compound; space group; method; remark; orientationally averaged effective hole mass (harmonic average) [m_e]
Bi4Ag2Mg2Sr3; P-3m1; TASK; doubtful: the gap is so narrow that the bands may be inverted; 0.035